DFT results

- NaLiTa2O6 (R3, no. 146): GGA-PBE hole conductivity effective mass (directional harmonic mean) 2.610 m_e
- Ba2TiSnO6 (P4mm, no. 99), +1% biaxial (001) strain at constant perpendicular cell length: GGA-PBE (remark: doubtful) hole conductivity effective mass (directional harmonic mean) 1.140 m_e
- MgZn3O4 (Cm, no. 8), [001] axis strained by +1%, remaining dimensions unchanged: GGA-PBE hole conductivity effective mass (directional harmonic mean) 0.643 m_e, energy relative to the unstrained structure 0.733 meV per atom, uniaxial stress (tension positive) 1.801 GPa
- SnBiSbS4 (R3m, no. 160): rVV10 (remark: doubtful) hole conductivity effective mass (directional harmonic mean) 0.331 m_e
- Cs2Cd2Sb2SeS5 (Cm, no. 8): PBE+D3(BJ) hole conductivity effective mass (directional harmonic mean) 0.624 m_e
- Pb2SnO4 (P42/mbc, no. 135), pressure: 4 GPa: GGA-PBE hole conductivity effective mass (directional harmonic mean) 1.134 m_e
- Cd3SeTe2 (Cm, no. 8), [001] axis strained by +1%, remaining dimensions unchanged: GGA-PBEsol (remark: doubtful: the differences between the cells may be largely numerical noise or rounding) hole conductivity effective mass (directional harmonic mean) 0.118 m_e
- K6ZnS4 (P63mc, no. 186), [11-20] axis strained by +1.5%, remaining dimensions unchanged: DFT-LDA (remark: doubtful) hole conductivity effective mass (directional harmonic mean) 1.226 m_e